First-principles data

| formula | case | theory | magnetic moment summed over the atomic spheres of the CuS at 118.97 fs [μ_B] | magnetic moment summed over the atomic spheres of the CuS at 146.37 fs [μ_B] | magnetic moment summed over the atomic spheres of the CuS at 176.28 fs [μ_B] |
|---|---|---|---|---|---|
| initially clean Cu(111) surface with S at a coverage of 1.5 × 10¹⁴ cm⁻² | recoil ejection of CuS from the surface, outward-normal kick to the whole CuS group incl. shared ligands, 9 Cu-Cu and 2 S-Cu bonds to the surface, Cu 1.60 Å below the highest atom, 0.66 nm² cell, 0 K, single trajectory at 9.019 eV recoil | r²SCAN molecular dynamics | 0.37 | 0.40 | 0.50 |